| Crystal | System | Functional | Remark | Result |
|---|---|---|---|---|
| chlorine interstitial (Cl_i) in amorphous Ga-Zn oxide with Ga:Zn = 5:1 | avg. over sites | DD-PBE0 + transition-state theory with r2SCAN prefactors | a learned potential made the glass; not checked against measurements; a lower hop is often missed; one hop doesn't show how mobile it is | log10 of the lowest-barrier hop's rate per second (charge -1, Cl moves to another place, at 100 °C) -3.8; log10 of the lowest-barrier hop's rate per second (charge -1, Cl moves to another place, at 250 °C) 1.1; log10 of the lowest-barrier hop's rate per second (charge -1, Cl moves to another place, at 400 °C) 3.8 |
| substitutional fluorine impurity (F_O) in amorphous InGaZnO₄ | avg. over sites | DD-PBE0 + transition-state theory with r2SCAN prefactors | a learned potential made the glass; not checked against measurements; a lower hop is often missed; one hop doesn't show how mobile it is | log10 of the lowest-barrier hop's rate per second (charge +1, F moves to another place, at 100 °C) -11.2; log10 of the lowest-barrier hop's rate per second (charge +1, F moves to another place, at 250 °C) -4.1; log10 of the lowest-barrier hop's rate per second (charge +1, F moves to another place, at 400 °C) -0.2 |
| V_O in a-Ga₂O₃ | avg. over sites | HSE06 (relaxed in HSE06) + transition-state theory with r2SCAN prefactors | a learned potential made the glass; not checked against measurements; in r2SCAN it would probably ionise first at most sites; a larger cell would probably lower r2SCAN's barrier at most sites | log10 of the lowest-barrier hop's rate per second (charge 0, the vacancy moves, at 400 °C) -0.3 |